Within ωB97X-D3(BJ), gaseous Ru(CH3)F4 is found to have a molecular dipole moment of 2.57 D.

Within ωB97X-D3(BJ), gaseous GeCl3CH3 is found to have a molecular dipole moment of 2.72 D.

Within PBE0-D3(BJ), gaseous [Sc(OMe)3]2 is found to have a dipole moment μ of 0.02 D, an energy of the highest-lying occupied molecular orbital of -7.25 eV, a computed H-L gap of 6.42 eV, a zero-point vibrational energy (ZPVE) of 654.9 kJ/mol, a S⦵(298 K) of 730 J/(mol K) and an ω of the strongest IR band (harmonic) of 1215 cm-1.

gaseous Nb(NMe2)4Cl (from the crystal with space group P21/c, 4 formula units per primitive cell, hypothetical packing copied from the Ta analogue) was studied in rev-vdW-DF2, where its molecular dipole moment equals 3.98 D, its mean Nb–Cl bond distance equals 2.477 Å and its mean Nb–N bond distance equals 2.002 Å.

gaseous Mg(hmds)2 (hmds: bis(trimethylsilyl)amido) was studied in PBE0-D3(BJ), where its dipole moment μ equals 0.43 D, its energy of the highest-lying occupied molecular orbital equals -6.63 eV, its computed H-L gap equals 6.06 eV, its zero-point vibrational energy (ZPVE) equals 1194.1 kJ/mol, its S⦵(298 K) equals 901 J/(mol K) and its ω of the strongest IR band (harmonic) equals 1083 cm-1.

a two-atom system of uncharged Be and B in free space (lowest electronic state found, positive if the B end is positive) was studied in scalar-relativistic r2SCAN, where its dipole at 0.6 Å internuclear separation equals -1.55 D, its dipole at 0.7 Å internuclear separation equals -1.84 D, its dipole at 0.8 Å internuclear separation equals -2.01 D, its dipole at 0.9 Å internuclear separation equals -2.01 D, its dipole at 1 Å internuclear separation equals -1.91 D and its dipole at 1.1 Å internuclear separation equals -1.70 D.

a two-atom system of uncharged Sb and Hg in free space (lowest electronic state found, positive if the Hg end is positive) was studied in scalar-relativistic r2SCAN, where its dipole at 0.4 Å internuclear separation equals -0.48 D, its dipole at 0.45 Å internuclear separation equals -0.70 D, its dipole at 0.5 Å internuclear separation equals -0.75 D, its dipole at 0.6 Å internuclear separation equals -0.17 D, its dipole at 0.7 Å internuclear separation equals -1.37 D and its dipole at 0.8 Å internuclear separation equals 0.59 D.

Within ωB97M-V without VV10//ωB97X-D3(BJ), gaseous SO2Br (name: bromodioxosulfur) is found to have a molecular dipole moment of 1.55 D.

gaseous W(NHSi(OSiH3)3)F5 was studied in ωB97X-D3(BJ), where its molecular dipole moment equals 3.18 D.

Within PBE0-D3(BJ), gaseous BiMe2(OtBu) is found to have a dipole moment μ of 1.64 D, an energy of the highest-lying occupied molecular orbital of -6.57 eV, a computed H-L gap of 5.94 eV, a zero-point vibrational energy (ZPVE) of 515.9 kJ/mol, a S⦵(298 K) of 479 J/(mol K) and an ω of the strongest IR band (harmonic) of 1226 cm-1.

Within ωB97M-V without VV10//ωB97X-D3(BJ), gaseous HfCp2Br (name: bromobis(cyclopentadienyl)hafnium) is found to have a molecular dipole moment of 3.48 D.

gaseous Ga(C12H22N3)(Me)2 (C12H22N3 has SMILES CN(C)Cc1ccc(CNC(C)(C)C)[n-]1) (from the crystal with space group P21/c, 4 formula units per primitive cell, hypothetical packing copied from the Al analogue) was studied in rev-vdW-DF2, where its molecular dipole moment equals 2.35 D, its mean Ga–N bond distance equals 2.205 Å and its mean Ga–C bond distance equals 1.982 Å.

gaseous RuCp(SiH3)(CO) (name: carbonyl(cyclopentadienyl)(silyl)ruthenium) was studied in ωB97M-V without VV10//ωB97X-D3(BJ), where its molecular dipole moment equals 2.48 D.

a two-atom system of uncharged Be and Tl in free space (lowest electronic state found, positive if the Tl end is positive) was studied in scalar-relativistic r2SCAN, where its dipole at 0.15 Å internuclear separation equals -0.10 D, its dipole at 0.2 Å internuclear separation equals -0.22 D, its dipole at 0.25 Å internuclear separation equals -0.44 D, its dipole at 0.3 Å internuclear separation equals -0.67 D, its dipole at 0.35 Å internuclear separation equals -0.69 D and its dipole at 0.4 Å internuclear separation equals -0.61 D.

Within ωB97M-V without VV10//ωB97X-D3(BJ), gaseous AlCl(NH2) (name: amidochloroaluminium) is found to have a molecular dipole moment of 2.26 D.

Within rev-vdW-DF2, gaseous Ru(C11H19Si)2 (C11H19Si has SMILES CC(C)(C)[Si](C)(C)[c-]1cccc1) (from the crystal with space group Pbcn, 4 formula units per primitive cell, hypothetical packing copied from the Fe analogue) is found to have a molecular dipole moment of 0.23 D and a mean Ru–C bond distance of 2.185 Å.

gaseous ZrCl4(NH2Me) was studied in PBE0-D3(BJ), where its dipole moment μ equals 5.59 D, its energy of the highest-lying occupied molecular orbital equals -8.84 eV, its computed H-L gap equals 6.57 eV, its zero-point vibrational energy (ZPVE) equals 191.1 kJ/mol, its S⦵(298 K) equals 455 J/(mol K) and its ω of the strongest IR band (harmonic) equals 397 cm-1.

an isolated pair of neutral Mg and Mn atoms (lowest electronic state found, positive if the Mn end is positive) was studied in scalar-relativistic r2SCAN, where its dipole at 1.6 Å internuclear separation equals 0.36 D, its dipole at 1.8 Å internuclear separation equals 0.41 D, its dipole at 2 Å internuclear separation equals 0.44 D, its dipole at 2.2 Å internuclear separation equals 0.44 D, its dipole at 2.4 Å internuclear separation equals 0.42 D and its dipole at 2.6 Å internuclear separation equals -0.88 D.

Within PBE0-D3(BJ), gaseous Hf(OiPr)4 is found to have a dipole moment μ of 0.28 D, an energy of the highest-lying occupied molecular orbital of -7.36 eV, a computed H-L gap of 7.09 eV, a zero-point vibrational energy (ZPVE) of 1026.5 kJ/mol, a S⦵(298 K) of 736 J/(mol K) and an ω of the strongest IR band (harmonic) of 1211 cm-1.

gaseous Sc(acac)3 (from the crystal with space group Pbca, 8 formula units per primitive cell, hypothetical packing copied from the V analogue) was studied in rev-vdW-DF2, where its molecular dipole moment equals 0.01 D, its minimum harmonic wave number equals 10 cm-1 and its mean Sc–O bond distance equals 2.100 Å.

gaseous Ir(MeCp)(chd) (name: (1,3-cyclohexadiene)(methylcyclopentadienyl)iridium) was studied in ωB97M-V without VV10//ωB97X-D3(BJ), where its molecular dipole moment equals 1.22 D.

Within scalar-relativistic r2SCAN, a two-atom system of uncharged N and Ti in free space (lowest electronic state found, positive if the Ti end is positive) is found to have a dipole at 0.1 Å internuclear separation of 2.35 D, a dipole at 0.125 Å internuclear separation of 4.37 D, a dipole at 0.15 Å internuclear separation of 4.20 D, a dipole at 0.2 Å internuclear separation of 3.75 D, a dipole at 0.25 Å internuclear separation of 3.13 D and a dipole at 0.3 Å internuclear separation of 2.23 D.

Within PBE0-D3(BJ), gaseous VCl3(NHMe) is found to have a dipole moment μ of 3.79 D, an energy of the highest-lying occupied molecular orbital of -7.53 eV, a computed H-L gap of 3.83 eV, a zero-point vibrational energy (ZPVE) of 152.3 kJ/mol, a S⦵(298 K) of 414 J/(mol K) and an ω of the strongest IR band (harmonic) of 526 cm-1.

Within PBE0-D3(BJ), gaseous Si(NHMe)4 is found to have a dipole moment μ of 0.00 D, an energy of the highest-lying occupied molecular orbital of -5.98 eV, a computed H-L gap of 5.73 eV, a zero-point vibrational energy (ZPVE) of 579.1 kJ/mol, a S⦵(298 K) of 475 J/(mol K) and an ω of the strongest IR band (harmonic) of 3001 cm-1.